When LiTi2Te4 (P-3m1) is calculated with r2SCAN+rVV10, the bulk modulus is 36 GPa.
When GeSe2S8O18F6 (P-1) is calculated with r2SCAN+D4, the bulk modulus is 11 GPa.